In experiments on Ag (Fm-3m), the mean surface energy is 1.12 J/m² (solid at melting point). According to EAM (force field), the (001) surface plane of Ag (silver) (6.2 Å thick layer) has an E<sub>surf</sub> of 0.70 J/m^2.

At the optB86b-vdW level, the AgSn<sub>2</sub> (111) surface in Fm-3m (15.7 Å thick layer) (remark: doubtful: it includes the strain energy of another functional's geometry) shows an E<sub>surf</sub> of 0.64 J/m^2.

According to MACE-MPA-0 (machine-learned potential), the ordered Si<sub>0.5</sub>Ge<sub>0.5</sub>O<sub>2</sub> (100) surface in P2<sub>1</sub> (4.4 Å thick layer) has an E<sub>surf</sub> of 0.46 J/m^2.

At the PBEsol+D3 level, the ordered Ba<sub>0.5</sub>Sr<sub>0.5</sub>Cl<sub>2</sub> (101) surface in P4/mmm (8.2 Å thick layer) shows an E<sub>surf</sub> of 0.32 J/m^2.